DFT results

| Crystal | System | Functional | Remark | Long-range E$_m$ from the lowest-energy site in the +2 charge state [eV] |
|---|---|---|---|---|
| missing oxygen atom in a low-density amorphous InGaZnO$_4$ network of 5.24 g/cm³ | sample #5, 168 atoms | HSE | a learned potential made the glass; not checked against measurements; corrected for the glass's own relaxation | 2.09 |